the first transition state in the aqueous cleavage of the Ge-Ge bond of Ge(GeH3)(OH)F-GeH3 (a cluster model of germanium) by HF, 3 further explicit waters, etchant at 1 mol/L, associative path; at this point: Ge-F forms and H transfer by B3LYP-D4/C-PCM -> d(Ge–Ge) for the bond to the leaving group 2.443 angstrom, imag. freq. (abs. value) 127 cm^-1, interatomic distance r(Ge-F) for the developing bond 2.438 angstrom, attack angle relative to the bond to the leaving group 79 °
C on O's site near the interface of amorphous HfO2 on amorphous InGaZnO4, 3.1 Å into the amorphous InGaZnO4 from interface 1 by r2SCAN (remark: one site in one model; one charge is only metastable; the glass itself may hold the carrier; includes a wider rearrangement of the stack; its depth differs with its charge; the same calculation in HSE06 missed its lab check) -> (+4/+3) charge transition level above the a-InGaZnO4 VBM 2.04 eV, (+3/+2) charge transition level above the a-InGaZnO4 VBM 1.80 eV
H-passivated Si(110), reaction H* + H* → H2(g) (recombinative desorption) at two top atoms that face each other across a trough (Si-H and Si-H), slab model with a 1.25 nm² lateral cell by r2SCAN+rVV10 -> d(H–H) at the TS (bond formed) 0.77 angstrom, transition-state interatomic distance of the Si–H bond broken in the reaction, smaller of two values 2.50 angstrom, R(Si-H) in the transition-state geometry, longer of the two bonds broken 2.50 angstrom, lower bound on the imaginary mode frequency at the first-order saddle point 264 cm^-1
amorphous phase of In-Ga-Zn-O with 2:2:1 cation stoichiometry, O atom (of a hydroxyl; neighbours Zn at 1.99 Å (which has 4 O), In at 2.12 Å (6 O), In at 2.55 Å (6 O); H at 0.985 Å; 0.98 Å from the defect) at interstitial H (charge +1; as a hydroxyl; nearest metals Zn at 2.5 Å, Zn at 2.7 Å, Ga at 2.8 Å, In at 2.8 Å and In at 2.9 Å), spectral broadening 1 eV, measured ZnO peak used as the energy calibration standard by r2SCAN with a full core hole (remark: not checked against measurements; a learned potential made the glass) -> absorption cross-section at the only O K-edge peak 1.42 Mb
CH3 on Al-terminated Al3Ta(110) with 17.2 preadsorbed Al atoms per nm², slab area 1.4 × 10⁻¹⁴ cm² per cell by rev-vdW-DF2 (remark: the surface itself rearranges) -> shortest interfacial C–Al bond, adsorbate C to surface Al 1.99 angstrom, C–H bond distance in the adsorbate 1.10 angstrom
gas-phase reaction NiCl2(NCMe) → NiCl2 + MeCN, NCMe: acetonitrile by a collision-limit estimate on ωB97M-V//PBE0-D3(BJ) (remark: not checked against measurements) -> upper-limit estimate of log10(k∞ / s⁻¹) at T = 200 °C 6.3, upper-limit estimate of log10(k∞ / s⁻¹) at T = 300 °C 8.0, upper-limit estimate of log10(k∞ / s⁻¹) at T = 400 °C 9.2
clean GaAs(001)-c(4×4)β, strained by +3.0% in its plane, neutral Zn atom on Ga's site, slab model with a 1.35 nm² lateral cell by r2SCAN+rVV10 (remark: a carrier lies partly on the slab's underside) -> average Zn–host bond length for Zn in the third atomic layer 2.50 angstrom, fifth-layer mean Zn–host bond length 2.47 angstrom, mean length of the Zn atom's bonds to the host (in the seventh atomic layer) 2.46 Å, mean host–Zn bond length for substitutional Zn in the ninth atomic layer 2.45 angstrom
cubic GaAs, Be_Ga–V_As, magnetic moment 1 μB in charge state +1 and 0 μB in charge state 0, metastable configuration in charge states +1 and 0 by HISS (remark: one charge is never the lowest (negative U); one vibration describes it poorly; from an extrapolated curve; such values missed their lab check) -> Huang–Rhys factor in charge state +1, starting from the geometry of charge state 0 84
the reaction Rh(CH2CHCH2)(CO)2* → Rh(CH2CHCH2)(CO)* + CO* on Rh(211) precovered with 7.5 NH per nm², 1.07 nm² cell by rev-vdW-DF2 (remark: the layer rearranges into a higher form than its reference, and a lower one may exist; an earlier saddle may be higher) -> d(Rh–O) at the transition state for the bond being cleaved 2.87 angstrom, magnitude of the imaginary frequency at the transition state in the rigid-slab approximation 52 cm^-1, Bader charge on the adsorbate in the transition state (net) -0.70 e, zero-point energy correction to the forward activation energy -0.03 eV
(CH3)2NNH2* dissociation to CH3N(CH3)NH* + H* at the (111) surface of platinum by RPBE//rev-vdW-DF2 (remark: not checked against measurements) -> reaction energy with each species adsorbed separately 0.44 eV
Si4O5N2 on Si(001), Si dangling bond (backed by three Si, a model of the Pb1 centre) with added O (charge +1; 0.5 Å into the Si from the interface; nearest its centre are O at 0.8 Å, Si at 0.8 Å and Si at 2.4 Å) in a stack by PBEsol on HSE06 geometries (remark: atoms' shifts narrowly missed their lab check; one small model of the interface) -> defect-induced initial-state ΔEB(Si 2p) for one atom at a distance of 0.8 Å from the defect center 1.43 eV, defect-induced initial-state ΔEB(Si 2p) for one atom at a distance of 2.4 Å from the defect center 0.75 eV, defect-induced chemical shift of the silicon 2p binding energy (initial state, one atom, lower-valued of 2 environments at 2.7 Å from the defect centre) 0.23 eV, defect-induced Si 2p core-level binding energy shift (initial-state approximation, single atom at 2.7 Å from the defect centre, higher-valued of 2 groups there) 0.29 eV, defect-induced initial-state ΔEB(N 1s) for one atom at a distance of 3.1 Å from the defect center 0.18 eV, defect-induced initial-state ΔEB(Si 2p) for one atom at a distance of 3.1 Å from the defect center 0.53 eV
bare Ta(110), ordered monolayer of the carboxylic acid C8H8O2 (R-COOH → RCOO* + ½ H2, R = benzyl), 3.72 molecules per nm², 2 per cell by rev-vdW-DF2 (remark: not checked against measurements; a carboxylate has bent over, and binds through its carbon too) -> grafting energy per molecule from the vapour onto the ungrafted surface (favourable when negative) -3.87 eV, grafting energy per unit area from the vapour onto the ungrafted surface (negative = favourable) -14.4 eV/nm²